Calculated properties

According to PW91, a (100)-oriented surface of In<sub>2</sub>GaP<sub>3</sub> in Imm2 (8.0 Å film) has an electron affinity of 4.00 eV.